Calculated properties

CHGNet 0.3.0 (machine-learned potential) run on tetragonal AlAsO₄ [I-4, tetragonal] (remark: without LO-TO splitting) finished: highest Γ-point phonon frequency = 887 cm⁻¹
PBE run on monoclinic Mo₃W₄ [C2/m, monoclinic], uniaxially strained by -0.75% along [001] finished: density of electronic states g(E) within roughly 0.2 eV on either side of the Fermi level = 0.530 states/eV per atom
LDA run on zinc-blende CdTe [F-43m] (remark: doubtful: it includes the strain energy of another functional's geometry) finished: energy difference ΔE with respect to the wurtzite phase = -3.91 meV per atom
PBE+D3(BJ) run on monoclinic Cd₃MgTe₄ [Cm, monoclinic] finished: theoretical band-gap energy = 1.16 eV